DFT results

1. pristine TiN(100), reaction [CH3O3S]* + MoCl5 → Cl* + [CH3O3S]MoCl4* at a full inhibitor layer of methanesulfonic acid (bound by MeSO3H → CH3SO3* + ½ H2; 5.6 per nm²), less one molecule per cell,, 1.78 nm² periodic slab model: r2SCAN+rVV10 (remark: not checked against measurements; from a constrained structure, not a true saddle) apparent barrier (transition state vs. separated reactants) 2.52 eV
2. W(110) (clean surface), reaction [C6H5N]H* + Ru(EtCp)2 → [C6H5N]Ru(EtCp)* + EtCpH (Ru(EtCp)2 = bis(ethylcyclopentadienyl)ruthenium) at a full inhibitor layer of aniline (bound by aniline → C6H6N* + ½ H2; 2.7 per nm²), 1.48 nm² periodic slab model: rev-vdW-DF2//r2SCAN+rVV10 (remark: not checked against measurements) apparent barrier (transition state vs. separated reactants) 2.50 eV, reaction barrier from the adsorbed state 3.37 eV, reaction energy to the adsorbed products, relative to the separated reactants 2.46 eV
3. amorphous HfO2 film surface with an areal OH density of 6.7/nm², reaction HfCl4 → HfCl3* + Cl* at a full inhibitor layer of methanethiol (bound by MeSH + OH* → CH3S* + H2O; 3.3 per nm²), less one molecule per cell,, 1.19 nm² periodic slab model: HSE06-D3(BJ)//r2SCAN+rVV10 (remark: not checked against measurements; one patch of a glass that a learned potential made) apparent barrier (transition state vs. separated reactants) -1.26 eV, shift of the transition-state energy by the inhibitor, inhibited less uninhibited surface, each at its best site 1.11 eV, reaction energy to the adsorbed products, relative to the separated reactants -1.90 eV
4. Mo(110) (clean surface), reaction MoF6 → MoF4* + F* + F* at a full inhibitor layer of pyridine (bound by pyridine → C5H4N* + ½ H2; 4.6 per nm²), 1.54 nm² periodic slab model: rev-vdW-DF2//r2SCAN+rVV10 (remark: not checked against measurements; the inhibitors move aside, over an unknown barrier; the top may be a constrained point on the way into the layer) apparent barrier (transition state vs. separated reactants) -1.04 eV
5. amorphous SiO2 film surface with an areal OH density of 4.1/nm², reaction O-H* + TiI4 → O-TiI3* + HI at a full inhibitor layer of (dimethylamino)trimethylsilane (bound by SiMe3(NMe2) + H* → SiC3H9* + C2H7N; 2.8 per nm²), 1.45 nm² periodic slab model: rev-vdW-DF2//r2SCAN+rVV10 (remark: not checked against measurements; one patch of a glass that a learned potential made; the slab has a lower form) apparent barrier (transition state vs. separated reactants) 2.16 eV, reaction barrier from the adsorbed state 2.58 eV, shift of the transition-state energy by the inhibitor, inhibited less uninhibited surface, each at its best site 2.45 eV, reaction energy to the adsorbed products, relative to the separated reactants 1.70 eV, overall reaction energy, separated reactants to separated products 1.59 eV
6. Ru(0001) (clean surface), reaction HfCp(NMe2)3 → C11H22HfN3* + H* (by C-H scission; HfCp(NMe2)3 = (cyclopentadienyl)tris(dimethylamido)hafnium) at a full inhibitor layer of octylphosphonic acid (bound by OctPO3H2 → PC8H18O3* + ½ H2; 5.7 per nm²), less one molecule per cell,, 1.57 nm² periodic slab model: optB88-vdW//r2SCAN+rVV10 (remark: not checked against measurements; from a constrained structure, not a true saddle; the inhibitors move aside, over an unknown barrier; the reference layer relaxed to a lower form) apparent barrier (transition state vs. separated reactants) 6.31 eV, reaction barrier from the adsorbed state 7.32 eV, shift of the transition-state energy by the inhibitor, inhibited less uninhibited surface, each at its best site 8.49 eV
7. θ-TaN(0001) terminated by a full layer of NH at the next N sites, reaction N-H* + MoO2Cl2 → N-MoOCl2(OH)*, 0.89 nm² periodic slab model: r2SCAN+rVV10 (remark: this method missed its lab check on barriers) apparent barrier (transition state vs. separated reactants) -0.02 eV
8. Cu(110) (clean surface), reaction Ru(EtCp)2 → Ru(EtCp)* + EtCp* (Ru(EtCp)2 = bis(ethylcyclopentadienyl)ruthenium) at a full inhibitor layer of (dimethylamino)trimethylsilane (bound by SiMe3(NMe2) → SiC5H14N* + ½ H2; 1.9 per nm²), 1.08 nm² periodic slab model: r2SCAN+rVV10 (remark: not checked against measurements; a surface atom is drawn up, over an unknown barrier; from a constrained structure, not a true saddle; the inhibitors move aside, over an unknown barrier) apparent barrier (transition state vs. separated reactants) 3.18 eV, reaction barrier from the adsorbed state 4.02 eV, shift of the transition-state energy by the inhibitor, inhibited less uninhibited surface, each at its best site 3.48 eV